DFT results

[rev-vdW-DF2] reaction Ti(N(CH3)2)3(Cp)* + H* → Ti(N(CH3)2)2(Cp)* + HN(CH3)2* on Si-terminated C49-TiSi2(021) (axes a < c < b) (remark: this method missed its lab check; the saddle is only one stage's, and another may be higher; DFT didn't follow the whole path): barrier height from the separately adsorbed reactants = 1.27 eV
[optB86b-vdW] single-layer PtS2 stacked on single-layer GaS in the parallel AbbA BcA arrangement, site order bottom to top, uppercase = anion, coherently strained layers (remark: not checked against measurements): potential step ΔV (upper minus lower vacuum) = -224.9 mV, interlayer shear mode frequency in the rigid-layer approximation = 18.5 1/cm, rigid-layer breathing mode frequency = 29.3 1/cm